compound & symmetry & case & functional & remark & substitution energy [eV] \\
\hline
AlSnO3 & P-31m & Zn substituting for Al, 1 in 6 & DFT-LDA & doubtful: it includes the strain energy of another functional's geometry & 6.5 \\
tetragonal Cs$_{2}$AgAuCl$_{2}$Br$_{4}$ & I4/mmm & selenium substitutional on chlorine (SeCl), on 1 of 8 sublattice sites & GGA-PBEsol & doubtful & 2.3 \\
cubic BaW$_{4}$O$_{12}$ & Im-3m & tin substitutional on tungsten (SnW), on 1 of 8 sublattice sites & OFR2 & doubtful: it includes the strain energy of another functional's geometry & 2.6 \\
Ga5AlP5As & P1 & Te substituting for P (site 5 of 5), 1 in 10 & MACE-MPA-0 (machine-learned potential) & - & 0.7 \\
zinc-blende ZnS & - & tellurium substitutional on zinc (TeZn), on 1 of 16 sublattice sites & r²SCAN & - & 4.2 \\
fluorite-type nickel disilicide & - & lead substitutional on nickel (PbNi), on 1 of 16 sublattice sites & HSE & - & 6.7 \\
tetragonal CrFeNi$_{6}$ & P4/mmm & platinum substitutional on nickel (PtNi) (next to 2 Cr, 2 Fe and 8 Ni), on 1 of 24 sublattice sites & GGA-PBEsol & - & -0.3 \\
rhombohedral NaScIn$_{2}$Cl$_{6}$ & R3 & cadmium substitutional on indium (CdIn) (site 2 of 2), on 1 of 8 sublattice sites & r²SCAN+rVV10 & doubtful & 1.2 \\
triclinic W$_{2}$S$_{3}$Se & P1 & phosphorus substitutional on sulfur (PS) (site 2 of 3), on 1 of 18 sublattice sites & rVV10 & - & 1.7 \\
tetragonal Mg$_{2}$Pd$_{5}$P$_{2}$ & P4/mmm & lithium substitutional on palladium (LiPd) (14-fold site), on 1 of 20 sublattice sites & HSE & - & 0.5 \\
NbPd3Zn2 & P4/mmm & Mo substituting for Nb, 1 in 4 & r²SCAN & - & 0.8 \\
Al2BP2As & P3m1 & Sb substituting for As (next to 4 Al), 1 in 8 & HSE & - & 1.7 \\
orthorhombic W$_{2}$MoVS$_{8}$ & Imm2 & arsenic substitutional on sulfur (As$_\text{S}$) (site 3 of 4), on 1 of 16 sublattice sites & rVV10 & - & 2.2 \\
rock-salt indium monoselenide & - & ruthenium substitutional on indium (RuIn), on 1 of 16 sublattice sites & r²SCAN+SOC & doubtful & 0.9 \\
CdIn4P4S & R3m & Ge substituting for In (site 4 of 4), 1 in 16 & MS1 & doubtful: it includes the strain energy of another functional's geometry & 1.3 \\
tetragonal Rb$_{2}$TeCl$_{2}$Br$_{4}$ & I4/m & antimony substitutional on tellurium (SbTe), on 1 of 4 sublattice sites & HSE & - & -0.7 \\
Sr2Ga3 & C2/c & Al substituting for Ga (site 3 of 3), 1 in 18 & DFT-LDA & doubtful: it includes the strain energy of another functional's geometry & 0.5 \\
trigonal Al$_{3}$P$_{2}$Sb & P3m1 & arsenic substitutional on phosphorus (AsP) (site 1 of 2), on 1 of 18 sublattice sites & r²SCAN & - & 0.1 \\
cubic LiHfPtAl & F-43m & zinc substitutional on aluminum (ZnAl), on 1 of 8 sublattice sites & r²SCAN & - & 1.3 \\
tetragonal Mn$_{2}$PtGe & P4/mmm & silicon substitutional on germanium (SiGe), on 1 of 8 sublattice sites & GGA-PBEsol & - & -0.6 \\
tetragonal CoPtNi$_{2}$Al$_{2}$ & P4mm & zinc substitutional on cobalt (ZnCo), on 1 of 4 sublattice sites & GGA-PBEsol & - & -0.1 \\
Zr2Ir6B & P4/mmm & W substituting for Zr, 1 in 8 & GGA-PBEsol & - & 2.8 \\
orthorhombic BaAg$_{2}$GeSe$_{4}$ & I222 & gallium substitutional on germanium (GaGe), on 1 of 4 sublattice sites & HSE & - & -0.3 \\
Ni3Sn-type Ni$_{3}$In & - & yttrium substitutional on indium (YIn), on 1 of 6 sublattice sites & GGA-PBEsol & - & -0.4 \\
tetragonal ScFe$_{4}$P$_{2}$ & P4$_{2}$/mnm & platinum substitutional on iron (PtFe), on 1 of 16 sublattice sites & GGA-PBEsol & - & 0.5 \\
Y6BiP2Te3 & P-1 & Gd substituting for Y (next to 1 Bi, 2 P and 3 Te), 1 in 18 & MACE-MPA-0 (machine-learned potential) & - & -0.1 \\
tetragonal NbRh$_{2}$Al$_{3}$ & P4/mmm & mercury substitutional on aluminum (HgAl) (8-fold site), on 1 of 12 sublattice sites & r²SCAN & doubtful & 3.2 \\
monoclinic Co$_{3}$Cu$_{2}$ & Cm & gold substitutional on copper (AuCu) (next to 10 Co and 2 Cu), on 1 of 12 sublattice sites & optB88-vdW & doubtful: it includes the strain energy of another functional's geometry & 0.6 \\
monoclinic W$_{3}$Si$_{5}$C$_{8}$ & Pm & nitrogen substitutional on carbon (NC) (site 6 of 8), on 1 of 16 sublattice sites & TM & doubtful: it includes the strain energy of another functional's geometry & -1.0 \\
hexagonal Pt$_{5}$In & P-62m & iron substitutional on platinum (FePt) (next to 2 In and 10 Pt), on 1 of 30 sublattice sites & HSE & doubtful: it includes the strain energy of another functional's geometry & -1.3 \\
trigonal Hf$_{3}$Zr$_{2}$Se$_{6}$Te$_{4}$ & P3m1 & tantalum substitutional on zirconium (TaZr) (site 1 of 2), on 1 of 6 sublattice sites & GGA-PBEsol & doubtful: it includes the strain energy of another functional's geometry & 1.9 \\
rhombohedral Ti$_{3}$Ta$_{2}$Al$_{2}$C$_{3}$ & R3m & mercury substitutional on aluminum (HgAl) (next to 6 Al, 3 Ta and 3 Ti), on 1 of 8 sublattice sites & vdW-DF2 & doubtful: it includes the strain energy of another functional's geometry & 1.7 \\